First-principles data

[VASP (PBEsol, Makov-Payne)] Si-doped Al44Ga4N48: (+/−) depth = -0.388 eV, optical ionisation energy = 1.07 eV